crystal	symmetry	case	theory	result
tetragonal copper(I) sulfide	-	ion: Cu, by: vacancy, directions: 1	a search for hops corrected in HSE06 (with a learned potential, which alone relaxed some or all structures)	E$_m$(V_Cu) along the lowest-barrier path (HSE06) 0.23 eV
ordered CdSe$_{0.5}$S$_{0.5}$	I4$_1$/amd, tetragonal	-	hybrid DFT (HSE06)	calculated smallest direct gap 1.51 eV; calculated E$_g$ (with SOC) 0.64 eV
Ti-Al compound Ti$_3$Al$_7$	C2/m, monoclinic	(11$\bar{1}$) facet	DFT (r2SCAN)	surface formation energy 1.38 J/m^2
Nb3W2Si3C	P63/mcm	-	r²SCAN+rVV10	bulk modulus 249 GPa
GeVO$_4$	I4$_1$md, tetragonal	-	r²SCAN+U	bulk modulus 259 GPa
BaSrCuMgO2SeF	P4/nmm	-	HSE06+D3	enthalpy of formation -2.55 eV/atom
rubidium aluminum oxide Rb$_3$AlO$_3$	C2/m, monoclinic	-	DFT (r2SCAN)	magnetization M 0.00 μB/atom
palladium thorium selenide PdThSe$_2$	P2$_1$/c, monoclinic	-	hybrid DFT (HSE06)	calculated smallest direct gap 1.21 eV; calculated E$_g$ (with SOC) 1.19 eV